Computed values

We ran ωB97M-V//ωB97X-D3(BJ) on gaseous Rh(acac) (name: (acetylacetonato)rhodium) (remark: a ground state's spin is unsure; spin-contaminated) and found that its ground-state multiplicity is 1.
We ran ωB97M-V//ωB97X-D3(BJ) on gaseous ClO2⁺ (cation of: chlorine dioxide) and found that its ground-state multiplicity is 1.
When gaseous Cu(hfac)2(PH3) (hfac: hexafluoroacetylacetonato) is calculated with ωB97M-V//PBE0-D3(BJ), the spin multiplicity of the ground state is 2.
We ran ωB97M-V//ωB97X-D3(BJ) on gaseous Mo(NtBu)H⁻ (anion of: (tert-butylimido)hydridomolybdenum) (remark: a ground state's spin is unsure) and found that its ground-state multiplicity is 3.
We ran ωB97M-V//ωB97X-D3(BJ) on gaseous TiCl(OH)2⁺ (cation of: chlorodihydroxotitanium) and found that its ground-state multiplicity is 1.
We ran ωB97M-V//ωB97X-D3(BJ) on gaseous MoCl3(NEt2)⁻ (anion of: trichloro(diethylamido)molybdenum) and found that its ground-state multiplicity is 4.
When gaseous Mn(NH2NH)Cp is calculated with ωB97M-V//ωB97X-D3(BJ), the ground-state multiplicity is 6.
We ran ωB97M-V//ωB97X-D3(BJ) on gaseous Co(NMe2)2⁻ (anion of: bis(dimethylamido)cobalt) and found that its ground-state multiplicity is 3.
When gaseous Rh(NH2)2⁺ (cation of: diamidorhodium) is calculated with ωB97M-V//ωB97X-D3(BJ) (remark: a ground state's spin is unsure; spin-contaminated), the ground-state multiplicity is 1.
When gaseous Ir(C4H6)⁻ (anion of: (butadiene)iridium) is calculated with ωB97M-V//ωB97X-D3(BJ), the ground-state multiplicity is 1.
We ran ωB97M-V//ωB97X-D3(BJ) on gaseous CH2tBu⁻ (anion of: neopentyl radical) and found that its ground-state multiplicity is 1.
We ran ωB97M-V//ωB97X-D3(BJ) on gaseous Si(OCH2)(OCH3)2(CH2CH2CH3) and found that its ground-state multiplicity is 2.
When gaseous SiO (name: silicon monoxide) is calculated with ωB97M-V//ωB97X-D3(BJ), the ground-state multiplicity is 1.
When gaseous AlCl(NiPr2)⁻ (anion of: chloro(diisopropylamido)aluminium) is calculated with ωB97M-V//ωB97X-D3(BJ), the ground-state multiplicity is 1.
When gaseous Ge2⁻ (anion of: digermanium) is calculated with ωB97M-V//ωB97X-D3(BJ), the ground-state multiplicity is 2.
We ran ωB97M-V//ωB97X-D3(BJ) on gaseous Mo(NtBu)2Cl⁻ (anion of: bis(tert-butylimido)chloromolybdenum) and found that its ground-state multiplicity is 1.